formula, space group, theory, formation energy [eV per atom]
Ca2Co3Fe2O10, C2, DFT (r2SCAN), -1.86
Tl2ThCl6, P21/c, r²SCAN+rVV10, -1.97